DFT results

| Compound | Symmetry | Case | Method | Remark | Result | measured |
|---|---|---|---|---|---|---|
| CuPtGe$_2$O$_7$ | Cmmm, #65 | - | r²SCAN+U | - | density 7.69 g/cm³; energy above competing phases 55 meV/atom | - |
| La4Ir6O19 | I23 | - | DFT (r2SCAN) | - | shear modulus 64 GPa; Young's modulus 167 GPa | - |
| Be2SeS | I-42d | temperature: 300 | hybrid DFT (HSE06) | - | lattice thermal conductivity along c at 300 K by the Boltzmann equation in HSE06 65.07 W/(m K) | - |
| downeyite (SeO$_2$) | - | - | HSE06+D3 | - | theoretical band gap 5.19 eV | - |
| PtSnSe4 | P2/c | carriers: electrons, per-atom: 0.05 | DFT (r2SCAN) | - | superconducting temperature with 0.05 electrons per atom in r2SCAN 3.5 K; superconducting temperature by anisotropic theory with 0.05 electrons per atom in r2SCAN 3.9 K; electron-phonon coupling λ with 0.05 electrons per atom in r2SCAN 0.61; logarithmic mean energy of the phonons that couple with 0.05 electrons per atom in r2SCAN 13.7 meV | - |
| ordered LiMg$_{0.5}$Cd$_{0.5}$Bi | P$\bar{4}$m2, #115 | - | r²SCAN+rVV10 | - | shear modulus 23 GPa; Young's modulus 57 GPa | - |
| Lu$_4$Cu$_3$ZnSn$_4$ | P$\bar{4}$3m, #215 | - | DFT (r2SCAN) | - | density 9.20 g/cm³; energy above competing phases 28 meV/atom; cohesive energy 4.20 eV/atom; states at Fermi level 0.19 per eV per atom | - |
| Ag$_6$Zn$_3$Si$_5$Te$_{12}$ | R3, #146 | - | MPB, on r²SCAN with the gap of HSE06 | - | least pitch of two waveguides at 1550 nm 1108 nm | - |
| alpha-V$_2$O$_5$ | Pmmn, #59 | temperature: 300 | Boltzmann equation in r²SCAN+U+rVV10 | - | mean lattice thermal conductivity at 300 K by the Boltzmann equation in r2SCAN+U 7.04 W/(m K); lattice thermal conductivity in its worst direction at 300 K by the Boltzmann equation in r2SCAN+U 3.74 W/(m K); ratio of the lattice thermal conductivity in r2SCAN+U with dispersion forces at 300 K in the best direction to that in the worst 2.9; mean width of the phonons, as a share of their frequency, in r2SCAN+U with dispersion forces at 300 K 2.3 %; share of the lattice thermal conductivity that is tunnelling between modes at 300 K by the Boltzmann equation in r2SCAN+U 5.00 % | thermal conductivity = 4.4 W/(m K) (298 K) |
| In$_3$O$_4$ | Fd$\bar{3}$m, #227 | - | PBEsol with the coupling to phonons | - | Sommerfeld coefficient γ 9.35 mJ/(mol K²) | - |
| kesterite Ag$_2$CdSnSe$_4$ | - | temperature: 300, bands: hse06, carriers: holes, doping: 19 | strained cells' stresses (r²SCAN) | - | longitudinal modulus, as AMSET was given it 66 GPa | - |
| CaSm$_2$Ni$_2$ | R$\bar{3}$m, #166 | - | DFT (r2SCAN) | 4f moments left out; the magnetic order is undecided | largest atomic moment 0.31 μB; magnetisation 0.01 T; size of the spin polarisation at Fermi level 18 % | - |